r2SCAN+U run on Mn₄PCl₅ (I4₁/amd) finished: magnetic moment per atom = 0.00 Bohr magnetons per atom
r²SCAN run on KSrAs (P4/nmm) finished: magnetic moment per atom = 0.00 Bohr magnetons per atom
r²SCAN run on tetragonal La₂CoO₄ (I4/mmm) finished: magnetic moment per atom = 0.00 Bohr magnetons per atom
r²SCAN run on TiFe₂Be (Fm-3m) finished: E_form = 0.01 eV/atom